DFT results

Within LDA, TiO₂ in the rutile structure with Pb on 1 of the Ti sites and H on 2 of the interstitial sites in 16 formula units (lowest in energy of the arrangements tried, relaxed to σij = 0, P1 space group, indexed on the ideal rutile cell with a ≤ b) (remark: not checked against measurements; the rutile cell can't hold a distortion that may lower it) is found to have an a of 4.522 Å, a cell length b of 4.690 Å, a cell parameter along the c axis of 2.977 Å, a volume per formula unit of 31.55 Å^3 and a max(abs(α − 90°), abs(β − 90°), abs(γ − 90°)) of 1.5 °.
layered hexagonal (held flat) AlN with Mg on 12.5% of the cation sites and Zr on 12.5% of the cation sites, with the dopants filling adjacent basal planes in turn (fully relaxed Al₃₆Mg₆Zr₆N₄₈ supercell) was studied in PBEsol (remark: not checked against measurements), where its lattice constant a equals 3.425 Å and its unit-cell edge c equals 4.207 Å.
indium and lanthanum co-doped AlN, hexagonal BN-like polymorph with planarity enforced, 8.33% and 8.33% of cation sites respectively (no applied stress, one SQS realization with cell contents Al₄₀In₄La₄N₄₈) was studied in LDA (remark: not checked against measurements), where its lattice constant a equals 3.382 Å and its unit-cell edge c equals 4.365 Å.
layered hexagonal (held flat) GaN with Mg on 8.33% of the cation sites and Hf on 8.33% of the cation sites (clamped to the wurtzite phase's (0001) plane at -2% biaxial strain, one quasi-random Ga40Mg4Hf4N48 cell) was studied in PBEsol (remark: not checked against measurements), where its lattice constant a equals 3.169 Å and its unit-cell edge c equals 5.223 Å.
Within PBEsol, calcium and hafnium co-doped AlN, hexagonal BN-like polymorph with planarity enforced, 8.33% and 8.33% of cation sites respectively (on a wurtzite-phase (0001) template at -1% epitaxial strain, single quasirandom Al₄₀Ca₄Hf₄N₄₈ supercell) (remark: not checked against measurements) is found to have a lattice constant a of 3.178 Å and a unit-cell edge c of 4.582 Å.
Within r²SCAN+rVV10, ZnO in the flat-layer P6_3/mmc-type hexagonal structure (planarity imposed), 8.33% of cation sites occupied by Ca (on a wurtzite-phase (0001) template at -1% epitaxial strain, single quasirandom Zn₄₄Ca₄O₄₈ supercell) (remark: not checked against measurements) is found to have a lattice constant a of 3.238 Å and a unit-cell edge c of 4.752 Å.
Within r²SCAN+rVV10, Zn/Ti co-doped zinc-blende Al₀.₆₇Sc₀.₃₃N (2.08% Zn and 2.08% Ti, as fractions of cation sites) (no applied stress, one SQS realization with cell contents Al₃₀Sc₁₆TiZnN₄₈) (remark: not checked against measurements) is found to have a lattice constant a of 4.540 Å.
anatase TiO₂ with 3 Ti replaced by B plus 1 B interstitial per 12 f.u. (most stable arrangement identified, P1 cell fully relaxed at 0 GPa, ideal anatase axis convention with a ≤ b) was studied in LDA (remark: not checked against measurements), where its a equals 3.715 Å, its cell length b equals 3.753 Å, its cell parameter along the c axis equals 9.692 Å, its volume per formula unit equals 33.77 Å^3 and its max(abs(α − 90°), abs(β − 90°), abs(γ − 90°)) equals 1.3 °.
a (001)-oriented BaTiO₃/BaZrO₃ perovskite superlattice (1/1 SL, zero-stress cell, space group 26 (Pmc2₁), pseudocubic frame, a ≤ b) was studied in LDA (remark: not checked against measurements), where its a equals 4.087 Å, its cell length b equals 4.087 Å, its cell parameter along the c axis equals 4.015 Å, its volume per formula unit equals 67.06 Å^3, its average cation–anion–cation bond angle between linked octahedra equals 170.7 ° and its max(abs(α − 90°), abs(β − 90°), abs(γ − 90°)) equals 0.3 °.
La/Sc co-substituted Sr₅Ti₄O₁₃ (Ruddlesden-Popper phase, 1 La replacing Sr and 1 Sc replacing Ti in 2 f.u.) (most stable ordering found, fully relaxed to zero stress, space group P1, a ≤ b in the undistorted Ruddlesden-Popper cell) was studied in PBEsol (remark: not checked against measurements), where its a equals 3.898 Å, its cell length b equals 3.904 Å, its cell parameter along the c axis equals 36.015 Å, its volume per formula unit equals 274.01 Å^3, its average cation–anion–cation bond angle between linked octahedra equals 169.0 ° and its max(abs(α − 90°), abs(β − 90°), abs(γ − 90°)) equals 0.1 °.
Within LDA, calcium and hafnium co-doped GaN, hexagonal BN-like polymorph with planarity enforced, 16.7% and 16.7% of cation sites respectively (on a wurtzite-phase (0001) template at 0% epitaxial strain, single quasirandom Ga₃₂Ca₈Hf₈N₄₈ supercell) (remark: not checked against measurements) is found to have a lattice constant a of 3.318 Å and a unit-cell edge c of 4.929 Å.
layered hexagonal (held flat) Al0.75Sc0.25N with compensating vacancies on 2.08% of the cation sites and compensating vacancies on 2.08% of the N sites (stress-free, one quasi-random Al35Sc12N47 cell) was studied in LDA, where its lattice constant a equals 3.373 Å and its unit-cell edge c equals 4.214 Å.
layered hexagonal (held flat) AlN with Zn on 8.33% of the cation sites and Zr on 8.33% of the cation sites (clamped to the wurtzite phase's (0001) plane at 0% biaxial strain, one quasi-random Al40Zn4Zr4N48 cell) was studied in LDA (remark: not checked against measurements), where its lattice constant a equals 3.147 Å and its unit-cell edge c equals 4.486 Å.
Within PBEsol, magnesium and hafnium co-doped AlN, hexagonal BN-like polymorph with planarity enforced, 16.7% and 16.7% of cation sites respectively (on a wurtzite-phase (0001) template at -3% epitaxial strain, single quasirandom Al₃₂Mg₈Hf₈N₄₈ supercell) (remark: not checked against measurements) is found to have a lattice constant a of 3.146 Å and a unit-cell edge c of 4.671 Å.
potassium- and Ta-codoped perovskite CaTiO₃ (4 K for Ca, 4 Ta for Ti, 8 f.u.) (one SQS realization, zero-stress geometry, s.g. P1, a ≤ b ≤ c in pseudocubic notation) was studied in r²SCAN+rVV10 (remark: not checked against measurements), where its a equals 3.903 Å, its cell length b equals 3.909 Å, its cell parameter along the c axis equals 3.913 Å and its volume per formula unit equals 59.70 Å^3.
Within PBEsol, polar orthorhombic (Pca21) HfO2 with Y on 3.12% of the cation sites and H on 1.56% of the anion sites (stress-free, one quasi-random Hf31YO63H cell) (remark: not checked against measurements) is found to have a lattice constant a of 5.232 Å, a b-axis length of 5.025 Å and a unit-cell edge c of 5.052 Å.